DFT results

A neutral Al interstitial (Al<sub>i</sub>) in Al<sub>3</sub>NiPt<sub>2</sub> (R3m, no. 160) (24-atom cell, chemical potentials of the pure elements) was studied in DFT-r2SCAN (remark: doubtful: a reported test of magnetic order or of stability may not show what is said of it), where its E<sub>form</sub> equals -2.68 eV.

Within DFT-r2SCAN, the (100) surface of Cs2MgBr4 (I4/mmm) (10.7 Å film) is found to have a surface energy γ of 0.17 J m⁻².

Substitutional Ni on the Ag site (NiAg) (site 2 of 3) in CuAg<sub>2</sub> (P-3m1, no. 164) (1 out of 24) was studied in MACE-MPA-0 (machine-learned potential), where its substitutional energy equals 0.68 eV.

Within DFT-HSE06, the (11-20) surface of La2NiCuO6 (R-3) (5.4 Å film) (remark: doubtful) is found to have an E<sub>vac</sub> − E<sub>CBM</sub> of 5.96 eV.

The (001) surface of W3Mo2Ge2Si8 (C2/m) (11.4 Å film) was studied in DFT-HSE06, where its workfunction equals 4.16 eV.

A neutral In-on-Au antisite in Ni2AuIn (P4/mmm) (32-atom cell) was studied in r²SCAN+rVV10 (remark: doubtful: the average over energy may be far from the value at the Fermi level itself, and can even change the other way), where its D(E) averaged from about 0.4 eV below to about 0.4 eV above E<sub>F</sub> equals 0.422 states/eV per atom.

Substitutional Hg on the Ga site (HgGa) (site 2 of 3) in ordered Ga<sub>0.75</sub>Al<sub>0.25</sub>P<sub>0.5</sub>Sb<sub>0.5</sub> (Pmm2, no. 25) (16.7% Hg doping) was studied in DFT-HSE06, where its calculated E<sub>LUMO</sub> − E<sub>HOMO</sub> equals 0.000 eV.

A two-dimensional crystal of TlLaI was studied in DFT-r2SCAN, where its ionisation energy equals 4.12 eV.

Fe2PdNi5 (Pbam) was studied in EV93, where its magnetic moment equals 1.21 μ_B/atom.

Within DFT-PBEsol, the (100) surface of matlockite-type BaFCl (P4/nmm, no. 129) (8.7 Å thick) is found to have a surface energy γ of 0.44 J m⁻².

The (11-20) surface of BiSc<sub>2</sub>S (R-3m, no. 166) (7.6 Å thick) was studied in DFT-PBEsol, where its D(E) averaged from about 0.2 eV below to about 0.2 eV above E<sub>F</sub> equals 0.524 states/eV per atom.

Within HSE12s, the (10-10) surface of CaBa<sub>5</sub> (P-62m, no. 189) (12.8 Å thick) (remark: doubtful: it includes the strain energy of another functional's geometry) is found to have a surface energy γ of 0.32 J m⁻².